Computed values

When unstrained HgTe (zincblende, F-43m) is measured, the band gap is 0.0 eV (298 K, zero-gap, direct). We ran AM05 on HgTe (F-43m) (on the lattice of CdTe) and found that its calculated E_gap is 0.00 eV.

We ran HSE06@PBE on ZrGeSi2O8 (Pm) and found that its calculated E_gap is 3.47 eV.

We ran HSE06@PBE on GaIn5As2P4 (No. 1) (-3% uniaxial strain parallel to [010]) and found that its calculated E_gap is 1.08 eV.

We ran PBE+D3(BJ) on HAsTe3 (R-3) and found that its calculated E_gap is 0.00 eV.

When MoTaS4 (No. 187) (shear strain of +2.25% between the [1-100] and [11-20] directions) is calculated with PBE+D3(BJ), the calculated E_gap is 0.00 eV.

In the lab, Al3Ni (Pnma) shows a band gap of 0 eV (metallic, no gap). When Al3Ni (No. 44) is calculated with PBEsol, the calculated E_gap is 0.00 eV.

When PtZn4SeTe4 (No. 99) is calculated with PBE, the calculated E_gap is 0.00 eV.

As measured, unstrained Fe2BaAs2 (phase not stated) has a band gap of 0 eV (a metal, no gap). We ran PBE on ThCr2Si2-type Fe2BaAs2 (+3% biaxial strain parallel to (001), zero out-of-plane strain) and found that its calculated E_gap is 0.00 eV.

When Zn3CdB (No. 191) (under 6 GPa pressure) is calculated with PBEsol, the calculated E_gap is 0.00 eV.

When Al2GaAs3 (No. 156) (under uniaxial strain of +1.6% in the [1-100] direction, other dimensions fixed) is calculated with GW (G₀W₀@PBE), the calculated E_gap is 1.77 eV.

We ran SCAN on SnGeSe2 (No. 31) and found that its calculated E_gap is 0.59 eV.

We ran HSE06@PBE on W2Se3Te (Pmn21) and found that its calculated E_gap is 1.22 eV.